First-principles data

[r²SCAN with HSE06 band edges] monoclinic ScAl7N8 (scandium aluminum nitride) [Cm], B incorporated on the N sublattice (B_N), chemically ordered alloy, 2a site, 4 Al neighbors, mean bond length 1.94 Å (remark: an unsure finite-size correction; the host's gap may be too narrow): (+4/+3) thermodynamic transition level above the valence band edge = 1.39 eV, (+4/+3) thermodynamic transition level below the conduction band edge = 3.96 eV, (+3/+1) thermodynamic transition level above the valence band edge = 1.64 eV, (+3/+1) thermodynamic transition level below the conduction band edge = 3.70 eV
[ωB97M-V without VV10//ωB97X-D3(BJ)] gaseous PtBr3, name: platinum tribromide (remark: not checked against measurements): isotropic static electronic polarizability = 18.2 Å³
[r2SCAN meta-GGA] amorphous In-Zn oxide (In:Zn = 1:5), Zn atom (bonded to 4 O; 3.61 Å from the defect) at interstitial H (charge -1; as a hydroxyl; nearest metals Zn at 2.3 Å, Zn at 2.4 Å, Zn at 2.4 Å, Zn at 2.5 Å and In at 2.8 Å) (remark: such values missed their lab check; a learned potential made the glass; it may ionize in a larger cell; metals trap two of the electrons, and in HSE06 such forms are almost never as stable as charge +1): ⁶⁷Zn quadrupole coupling constant (C_Q) = 25.4 MHz, EFG tensor asymmetry = 0.88
[r²SCAN on HSE06 geometries] monoclinic hafnium zirconate [Pc], Fe incorporated on the Hf sublattice (Fe_Hf), polar orthorhombic phase, Hf and Zr in alternate (001) planes, charge +2, spin 2, about C1 symmetry, nucleus: O with 1 Fe at 1.87 Å, 1 Hf at 2.14 Å and 2 Zr at 2.16 to 2.35 Å, 1.87 Å from the atom with the most spin (remark: a lower, rearranged state exists; the ground state is unsure; in a test radical the isotropic part was over 25% off the all-electron value): isotropic ¹⁷O HFCC = -0.54 MHz, ¹⁷O dipolar hyperfine coupling T (A∥ = a_iso + 2T) = 2.40 MHz
[HSE06 at r²SCAN's lattice] α-aluminum(III) oxide, pair made of H in an interstitial position and H in an interstitial position (H_i–H_i), defect charge 0, local symmetry Ci: bond length r(H–H) in the defect center = 0.716 angstrom
[RPBE on r²SCAN geometries] cubic titanium(III) nitride [Fm-3m], vacancy-assisted Au migration, substitutional on the N site, paired with V_N (remark: not checked against measurements): vacancy–solute binding energy, positive for attraction = 0.04 eV
[r²SCAN+rVV10] Si2H6 adsorption complex on OH-covered amorphous SiO2, with 4.1 OH groups/nm², coverage 0.69 × 10¹⁴ cm⁻², molecular state (remark: this method missed its lab check; one small patch, and a learned potential made the glass; the surface is metastable, as it has a lower form): E_ad (negative values indicate attraction to the surface) = -0.51 eV
[r²SCAN ΔSCF on r²SCAN+rVV10 geometries] bare NiAl(110), surface Ni atom (bonded to 6 Al and 4 Ni, and to Al of the adsorbate; 0.2 Å below the adsorbate-free surface's top heavy atom; one of 2 alike) beside intact adsorbed AlEt3, coverage 1.08 per nm² (remark: its lab check passed, but had no case like this): Fermi-referenced Ni 2p3/2 XPS binding energy calibrated to a single measured peak = 852.64 eV, nickel 2p3/2 core-electron binding energy shift (ΔCEBE) from the same level in the substrate = -0.23 eV, initial-state contribution to the substrate-referenced nickel 2p3/2 binding-energy shift = -0.22 eV, final-state (screening) contribution to the Ni 2p3/2 binding energy shift from the substrate line = -0.01 eV